- a-Ga$_{2}$O$_{3}$, reaction Ga-O + HF → Ga-F + H-O of one molecule with one Ga-O bond, product of attack at the Ga of one GaO6 unit, on a typical 2.01 Å bond whose leaving O was shared by 3 Ga at 107° and 131° to it: r2SCAN+rVV10 (remark: a learned potential made the glass; other bonds change too; the molecule falls apart with no barrier; the attacked bond doesn't fully break) Ga–O distance for the scissile bond (attacked to departing atom) 2.39 Å, Ga(attacked)–F(molecule) distance 1.97 Å, distance d(F–H) between the molecule's F and the H being transferred 2.38 Å, d(O_leaving–H_transferred) 0.99 Å
- α-cristobalite SiO$_{2}$(101) with OSiMe3 and OH coverages of 2.4 and 2.4 nm⁻², N atom (in a molecule with no bond to the surface; bonded to 2 C and Hf; one of 4 alike) of intact adsorbed Hf(NEt2)4, at a coverage of 0.61/nm²: r2SCAN on r2SCAN+rVV10 geometries (remark: one of several forms of this termination) atoms-in-molecules (AIM) charge on N in the ground state -1.30 e, N Bader charge (core-hole state, incl. hole charge) -1.21 e, screening electrons gained by the adsorbate with the core hole (Bader count, which overstates charge transfer) 0.05, peak-to-peak variation of the initial-state nitrogen 1s shift among like atoms 0.16 eV
- hydroxylated monoclinic HfO2(001), with 7.6 bridging OH per nm², surface Hf atom (bonded to 6 O, and to N of the adsorbate; 1.0 Å below the adsorbate-free surface's top heavy atom) beside intact adsorbed HfCp(NMe2)3, coverage 0.95 per nm²: r2SCAN ΔSCF on r2SCAN+rVV10 geometries (remark: its lab check passed, but had no case like this; partly dissociated, with a bond stretched by over 18%; its calibration, in a metal, may not carry over; at best metastable, as a reacted form is lower; less sure for a transition metal in a compound) Hf 4f7/2 core ionization energy (relative to the vacuum level of the surface with no adsorbate, calibrated using one experimental peak) 21.43 eV
- As vacancy near the pseudomorphic In$_{0.5}$Ga$_{0.5}$As/InP(001) interface, 3.7 Å deep in In$_{0.5}$Ga$_{0.5}$As from interface 1, site coordinated by 2 Ga and 2 In: HSE06 (remark: one site in one model; a metastable level; this method missed its lab check) trap energy E$_{T}$ − E$_{V}$ for the +3/+2 transition, with respect to the In$_{0.5}$Ga$_{0.5}$As valence band 0.05 eV, distance below the In$_{0.5}$Ga$_{0.5}$As CBM of the Fermi level at which charge states +3 and +2 have equal formation energy 0.46 eV, trap energy E$_{T}$ − E$_{V}$ for the +3/+2 transition, with respect to the InP valence band 0.52 eV, distance below the InP CBM of the Fermi level at which charge states +3 and +2 have equal formation energy 0.80 eV
- TaC (space group Fm-3m), free-standing 0.76 nm diameter [100] nanowire, 18 atoms per repeat, as Ta9C9: r²SCAN average relaxation-induced bond strain with respect to the ideal as-cut geometry -1.3 %, max. NW cross-sectional width (nucleus to nucleus) 6.3 Å
- bare Ru(0001) surface, F atom (bonded to C; F-C 1.35 Å; one of 3 alike) of intact adsorbed hexafluoroacetylacetone (enol), at a coverage of 0.99/nm²: r2SCAN ΔSCF on r2SCAN+rVV10 geometries (remark: not checked against measurements) core-level F 1s binding-energy shift (relative to F bonded to C in gaseous Hhfac, F-C 1.35 Å, after adding the adsorbate-free surface's work function) -2.21 eV, initial-state part of the F 1s shift (relative to F bonded to C in gaseous Hhfac, F-C 1.35 Å, after adding the adsorbate-free surface's work function) -0.25 eV, final-state (screening) part of the F 1s shift (relative to F bonded to C in gaseous Hhfac, F-C 1.35 Å, after adding the adsorbate-free surface's work function) -1.96 eV
- F diffusion along the Σ5 (001) twist grain boundary in bcc W: r²SCAN (remark: this method missed its lab check) barrier to interstitial diffusion of F along [310] 0.82 eV, barrier to interstitial diffusion of F along [$\bar{1}$30] 0.82 eV
- ferroelectric o-phase (Pca21) HfO$_{2}$ (111) layer between two grounded Ru (0001) contacts, 6 cation planes thick, hcp Ru strained to fit the film, abrupt single-domain model, polarization counted from cubic fluorite, with 1 O added for each outermost cation at its top interface, polarized away from the top interface: r2SCAN+rVV10 (remark: not checked against measurements) out-of-plane polarization P$_{z}$ of the film's central structure, evaluated at zero field with cubic fluorite as the reference 23.9 μC/cm2, D at the film center 21.9 μC/cm2, mid-film ε$_{⊥}$ (vs. bulk clamped to the film's in-plane lattice) 0.2 %, bulk value of the average out-of-plane cation–anion polar shift 0.17 Å
- reaction AlCpCl* → AlCl* + (Cp)* on Al/Cu-terminated η2-CuAl(001) (axes b < c < a): r2SCAN+rVV10//rev-vdW-DF2 (remark: this method puts whole depositions too far uphill) surface reaction energy ΔE, each adsorbate in its own cell -0.08 eV
- amorphous 4:1:1 indium-gallium-zinc oxide, In atom (bonded to 5 O; to 4 O without the defect; 3.86 Å from the defect) at an O vacancy (charge 0; the missing O was bonded to 4 In; nearest metals In at 1.8 Å, In at 2.0 Å, In at 2.4 Å, In at 2.7 Å and In at 3.6 Å): HSE06 on r2SCAN geometries (remark: such values missed their lab check, which had only other elements; a learned potential made the glass; it may ionize in a larger cell) ¹¹⁵In NQCC (C_Q) 176 MHz
- HfF4(100) with one added HfF4 unit, reaction Hf* + F* + HNMe2(g) → Hf(NMe2)* + HF(g) at the added Hf atom (originally bonded to 6 F), 1.52 nm² cell: r2SCAN+rVV10 (remark: not checked against measurements) reaction energy ΔE for taking up the ligand 0.77 eV
- the reaction Co(iPr-amd)2* → Co(iPr-amd)* + iPr-amd* on Co/Si-terminated CoSi2(110), iPr-amd: N,N'-diisopropylacetamidinate: rev-vdW-DF2 (remark: this method missed its lab check; the surface itself rearranges; DFT didn't follow the whole path; further bonds break past the saddle) reaction barrier measured from the adsorbed reactant 0.55 eV, transition-state energy referenced to the vapor-phase reactant -2.21 eV